formula, space group, method, remark, magnetization M [μB/atom], experiment
DyTl, Pm-3m, GGA-PBE, 4f moments left out, 0.0, -
AgBiTe2, P3m1, r²SCAN+rVV10, -, 0.0, -
MnTaTe4, P-3m1, r²SCAN+rVV10, the magnetic order is undecided, 0.6, -
K2PtI5, P4/m, r²SCAN+rVV10, -, 0.0, -
Fe2TiAl, Fm-3m, GGA-PBE, -, 0.2, Fe2TiAl (phase not stated): saturation moment per atom = 0.0275 μB (4.2 K)
Mn2GeN3, Cmc21, r²SCAN, -, 0.0, -
Cs2BiInBr6, P2_1/c, HSEsol, -, 0.0, -
CrMnSi2P4, Pc, r²SCAN, -, 0.1, -
CsSnCl3, P2_1/c, GGA-PBE, -, 0.0, -
AgPdF3, I4/mcm, r²SCAN, -, 0.0, -
Na2Mn2SbAs, P4mm, r²SCAN, -, 0.0, -
WTeO5, Pc, r²SCAN, -, 0.0, -